DFT results

Within r2SCAN+rVV10, r-boron monosulfide (R-3m, no. 166) (600 K) is found to have an ω at 50% κph accumulation of 167 cm⁻¹ and an ω at 90% κph accumulation of 291 cm⁻¹. CuDyBaTe3 (Cmcm, no. 63) (600 K) was studied in r2SCAN+rVV10, where its ω at 50% κph accumulation equals 34 cm⁻¹ and its ω at 90% κph accumulation equals 89 cm⁻¹. Within r2SCAN+U, Ca3Mg2FeC6O18 (P-1, no. 2) (300 K) is found to have an ω at 50% κph accumulation of 75 cm⁻¹ and an ω at 90% κph accumulation of 180 cm⁻¹. ordered Hf0.75Ti0.25O2 (P-1, no. 2) (600 K) was studied in r2SCAN, where its ω at 50% κph accumulation equals 69 cm⁻¹ and its ω at 90% κph accumulation equals 418 cm⁻¹. Within r2SCAN+rVV10, ordered GeSe0.5S0.5 (Pmc21, no. 26) (600 K) is found to have an ω at 50% κph accumulation of 50 cm⁻¹ and an ω at 90% κph accumulation of 107 cm⁻¹. β-diboron trioxide (Cmc21, no. 36) (300 K) was studied in r2SCAN, where its ω at 50% κph accumulation equals 169 cm⁻¹ and its ω at 90% κph accumulation equals 371 cm⁻¹. GaNiTa (F-43m, no. 216) (300 K) was studied in r2SCAN, where its ω at 50% κph accumulation equals 58 cm⁻¹ and its ω at 90% κph accumulation equals 121 cm⁻¹. GaScMgO4 (Imma, no. 74) (600 K) was studied in r2SCAN, where its ω at 50% κph accumulation equals 84 cm⁻¹ and its ω at 90% κph accumulation equals 241 cm⁻¹. CuAgF6 (P312, no. 149) (600 K) was studied in r2SCAN, where its ω at 50% κph accumulation equals 66 cm⁻¹ and its ω at 90% κph accumulation equals 132 cm⁻¹. Ga2Mg2SeS4 (P-3m1, no. 164) (300 K) was studied in r2SCAN+rVV10, where its ω at 50% κph accumulation equals 72 cm⁻¹ and its ω at 90% κph accumulation equals 124 cm⁻¹. InSiSe3 (P-31m, no. 162) (600 K) was studied in r2SCAN+rVV10, where its ω at 50% κph accumulation equals 30 cm⁻¹ and its ω at 90% κph accumulation equals 76 cm⁻¹. Within r2SCAN, ZnNa2Si2O6 (Fdd2, no. 43) (300 K) is found to have an ω at 50% κph accumulation of 53 cm⁻¹ and an ω at 90% κph accumulation of 284 cm⁻¹. TaZn2N3 (Cmc21, no. 36) (300 K) was studied in r2SCAN, where its ω at 50% κph accumulation equals 61 cm⁻¹ and its ω at 90% κph accumulation equals 143 cm⁻¹. Within r2SCAN, ZrSrSi2O7 (P21/c, no. 14) (600 K) is found to have an ω at 50% κph accumulation of 53 cm⁻¹ and an ω at 90% κph accumulation of 207 cm⁻¹. Within r2SCAN+U, CrMnF5 (C2/c, no. 15) (300 K) is found to have an ω at 50% κph accumulation of 100 cm⁻¹ and an ω at 90% κph accumulation of 421 cm⁻¹. CoNi3F8 (C222, no. 21) (300 K) was studied in r2SCAN+U, where its ω at 50% κph accumulation equals 61 cm⁻¹ and its ω at 90% κph accumulation equals 166 cm⁻¹. Sr6YGaB6O18 (R-3, no. 148) (600 K) was studied in r2SCAN, where its ω at 50% κph accumulation equals 55 cm⁻¹ and its ω at 90% κph accumulation equals 151 cm⁻¹. Mg5CaP4 (P-3m1, no. 164) (300 K) was studied in r2SCAN, where its ω at 50% κph accumulation equals 90 cm⁻¹ and its ω at 90% κph accumulation equals 218 cm⁻¹. Within r2SCAN, SnBaTeO6 (P-31c, no. 163) (300 K) is found to have an ω at 50% κph accumulation of 63 cm⁻¹ and an ω at 90% κph accumulation of 201 cm⁻¹. Within r2SCAN, orthorhombic sodium metatantalate (Pnma, no. 62) (600 K) is found to have an ω at 50% κph accumulation of 94 cm⁻¹ and an ω at 90% κph accumulation of 378 cm⁻¹. Within r2SCAN, scheelite-type holmium vanadate (600 K) is found to have an ω at 50% κph accumulation of 65 cm⁻¹ and an ω at 90% κph accumulation of 296 cm⁻¹. Within r2SCAN+U, CrSeO3F (P-1, no. 2) (600 K) is found to have an ω at 50% κph accumulation of 66 cm⁻¹ and an ω at 90% κph accumulation of 271 cm⁻¹. Within r2SCAN+rVV10, Er6CsCI12 (R-3, no. 148) (300 K) is found to have an ω at 50% κph accumulation of 21 cm⁻¹ and an ω at 90% κph accumulation of 58 cm⁻¹. Within r2SCAN, BaBOF3 (P21/c, no. 14) (300 K) is found to have an ω at 50% κph accumulation of 71 cm⁻¹ and an ω at 90% κph accumulation of 509 cm⁻¹. GaBaSb (P3m1, no. 156) (300 K) was studied in r2SCAN+rVV10, where its ω at 50% κph accumulation equals 54 cm⁻¹ and its ω at 90% κph accumulation equals 90 cm⁻¹. NiKPS4 (P42/mnm, no. 136) (300 K) was studied in r2SCAN+rVV10, where its ω at 50% κph accumulation equals 67 cm⁻¹ and its ω at 90% κph accumulation equals 233 cm⁻¹. Within r2SCAN, Ti6O11(OH)2 (protonated hexatitanate) (C2/m, no. 12) (300 K) is found to have an ω at 50% κph accumulation of 69 cm⁻¹ and an ω at 90% κph accumulation of 257 cm⁻¹. Sc2CaTe4 (P2/m, no. 10) (300 K) was studied in r2SCAN+rVV10, where its ω at 50% κph accumulation equals 49 cm⁻¹ and its ω at 90% κph accumulation equals 112 cm⁻¹. CuLu3O6 (P-1, no. 2) (300 K) was studied in r2SCAN, where its ω at 50% κph accumulation equals 44 cm⁻¹ and its ω at 90% κph accumulation equals 155 cm⁻¹. Within r2SCAN, FeB (iron monoboride) (Cmcm, no. 63) (300 K) is found to have an ω at 50% κph accumulation of 151 cm⁻¹ and an ω at 90% κph accumulation of 212 cm⁻¹. OsSb2 (Pnnm) (at 600 K) was studied in r2SCAN, where its ω at 50% κph accumulation equals 79 cm⁻¹ and its ω at 90% κph accumulation equals 156 cm⁻¹. CoSr2LiN2 (P42/mnm, no. 136) (300 K) was studied in r2SCAN, where its ω at 50% κph accumulation equals 70 cm⁻¹ and its ω at 90% κph accumulation equals 138 cm⁻¹.